First-principles data

At the transition-state theory on HSE06-D3(BJ)//r2SCAN+rVV10 level, the reaction O-Ni(dmamp)* + H2O → O-Ni(OH)* + Hdmamp (co-reactant's ligand exchange; following O-H* + Ni(dmamp)2 → O-Ni(dmamp)* + Hdmamp; the grafted Ni is bonded to one O and one OH of the surface; dmamp = 1-dimethylamino-2-methyl-2-propoxo) on α-cristobalite SiO2(101) with 4.9 single silanols per nm² (1.63 nm² cell) (remark: r2SCAN+rVV10 missed its lab check on barriers; a lower path may exist; a spin crossing wasn't calculated; its electronic state is in doubt; the products lie above the transition state; the reference surface isn't in its lowest form; the reference surface relaxed to a lower form) shows a log rate (base 10, s⁻¹ per free site) with the gas at 1 Torr as the initial state, at 100 °C of 0.0, a log rate (base 10, s⁻¹ per free site) with the gas at 1 Torr as the initial state, at 200 °C of 0.3, a log rate (base 10, s⁻¹ per free site) with the gas at 1 Torr as the initial state, at 300 °C of 0.5 and a log rate (base 10, s⁻¹ per free site) with the gas at 1 Torr as the initial state, at 400 °C of 0.7.